Task: estimate the GGA-PBEsol result for CsBrI6 (R-3m).
Answer: onset of strong absorption (10 per μm) 1.365 eV, refractive index at 589 nm 3.743, refractive index at 193 nm 2.240 and extinction coefficient at 193 nm 0.947

Task: estimate the GGA-PBEsol result for pyrite-type platinum pernitride.
Answer: volume 9.2 Å³ per atom

Q: What does GGA-PBEsol give for Al2B3As3Sb2 (Imm2, No. 44)?
A: The theoretical band gap is 0.00 eV.

Task: estimate the r²SCAN result for CrFe2S4 (P-1, No. 2) (remark: doubtful: it includes the strain energy of another functional's geometry).
Answer: formation energy -0.48 eV per atom

Q: What does rev-vdW-DF2 give for TeAsI (P2_1/m, No. 11) (+2.4% biaxial strain in the (100) plane)?
A: The volume is 33.3 Å³ per atom.

Task: estimate the HSE result for AgAu2AsTe4 (I-42m, No. 121).
Answer: theoretical band gap 0.00 eV

Q: What does vdW-DF-cx give for Rb2LaInO4 (P2/m, No. 10)?
A: The hole mass (harmonic mean over directions) is 1.440 m_e.

Q: What does r²SCAN give for CuSnZn2O4 (Pmm2, No. 25)?
A: The volume is 13.9 Å³ per atom.

Task: estimate the RS-DDH+SOC result for K3Na2AuO2Te (P-4m2, No. 115) (+2% biaxial strain in the (001) plane).
Answer: theoretical band gap 3.48 eV

Q: What does DFT-LDA give for Hf4Fe3Zn (P4/mmm, No. 123) (remark: doubtful)?
A: The density of states within about 0.2 eV of the Fermi level is 0.605 states/eV per atom.

Task: estimate the PET-OMat-S (machine-learned potential) result for HfNb3O6 (R-3, No. 148).
Answer: shear modulus (Hill average) 63.31 GPa, Young's modulus (Hill average) 165.4 GPa, elastic constant C11 231.4 GPa, elastic constant C12 109.6 GPa, elastic constant C13 96.08 GPa and elastic constant C33 215.3 GPa

Task: estimate the r2SCAN+D4 result for C18H10Cl2O2S2 (P2_1/c, No. 14).
Answer: formation energy -0.16 eV per atom